Computed values

| Compound | Symmetry | System | Theory | Remark | Result |
|---|---|---|---|---|---|
| La<sub>2</sub>ScAlO<sub>6</sub> | P2<sub>1</sub>/c | point defect Mg<sub>Sc</sub> | r2SCAN with HSE06 band edges | - | zero-phonon transition energy for electron capture by the q = 0 defect 5.19 eV; structural relaxation energy after a defect of charge 0 captures an electron 0.86 eV; average phonon energy for electron capture in charge state 0 58 meV; S (Huang–Rhys, lower bound) for e⁻ capture at q = 0 14.7; classical barrier for electron capture by multiphonon emission at a center of charge 0 5.49 eV; emission peak energy for radiative electron capture in charge state 0 4.33 eV |
| Na<sub>4</sub>AgF<sub>5</sub> | Immm | point defect O<sub>F</sub>, 2d site at (0.5, 0, 0.5) | r2SCAN with HSE06 band edges | further charges may be stable | zero-phonon transition energy for electron capture by the q = 0 defect 1.35 eV; structural relaxation energy after a defect of charge 0 captures an electron 1.08 eV; average phonon energy for electron capture in charge state 0 37 meV; S (Huang–Rhys, lower bound) for e⁻ capture at q = 0 29.3; classical barrier for electron capture by multiphonon emission at a center of charge 0 0.02 eV |
| Ag2ZnSiSe4 | I-4 | Se vacancy | r2SCAN with HSE06 band edges | - | zero-phonon transition energy for electron capture by the q = +2 defect 1.07 eV; structural relaxation energy after a defect of charge +2 captures an electron 0.49 eV; average phonon energy for electron capture in charge state +2 24 meV; S (Huang–Rhys, lower bound) for e⁻ capture at q = +2 20.1; classical barrier for electron capture by multiphonon emission at a center of charge +2 0.17 eV; emission peak energy for radiative electron capture in charge state +2 0.58 eV |
| La<sub>3</sub>AgSiSe<sub>7</sub> | P6<sub>3</sub> | point defect Va<sub>Se</sub>, 6c position, (x, y, z) = (0.11, 0.59, 0.72) | r2SCAN with HSE06 band edges | further charges may be stable | zero-phonon line energy E<sub>ZPL</sub> for capture of a hole by the defect with charge +1 1.37 eV; relaxation energy for hole capture in charge state +1 1.30 eV; ⟨ħω⟩ (h⁺ capture, initial q = +1) 14 meV; lower bound on the Huang–Rhys factor S for hole capture in charge state +1 90.7; classical barrier for nonradiative hole capture in charge state +1 0.00 eV |